Computed values

| crystal | space group | system | theory | remark | result | measured |
|---|---|---|---|---|---|---|
| MoPd4 | I4/m | +1% biaxial strain in the (001) plane | DFT (LDA) | - | D(E) averaged from about 0.2 eV below to about 0.2 eV above EF 0.786 states/eV per atom; elastic strain energy 2.423 meV/atom; mean in-plane stress σ∥ (positive = tensile) 2.696 GPa | - |
| Sn₂PdTeS₄Se | P1, triclinic | - | HLE17 | - | calculated Eg 0.7 eV | - |
| AlBP₂ | R3m, rhombohedral | +2% [0001] uniaxial strain | rSCAN | - | calculated Eg 0.7 eV | - |
| HfFeGa₅ | P4/mmm, tetragonal | uniaxial strain ∥ [100]: -3.6%, transverse dimensions constant | PET-OMAD-S (machine-learned potential) | without LO-TO splitting | ω_max(Γ) 336 cm-1 | - |
| Pb₃Nb₂O₈ | R3̄m, rhombohedral | - | vdW-DF2 | - | calculated Eg 2.9 eV | Pb3Nb2O8 (phase not stated): band gap 2.72 eV |
| Sr₃SeTe₂ | Immm, orthorhombic | - | DFT-PBEsol | - | ⟨ε∞⟩ 5.979; directionally averaged long-wavelength refractive index 2.445 | - |
| ScCdPt4 | F-43m | - | MACE-MPA-0 (machine-learned potential) | - | volume per atom 18 Å3/atom | - |
| Cd₅ZnSSe₅ | R3, rhombohedral | +1% biaxial strain parallel to (0001) | HSE12s | - | calculated minimum direct energy gap 1.840 eV; elastic strain energy 1.592 meV/atom; mean in-plane stress σ∥ (positive = tensile) 0.929 GPa | - |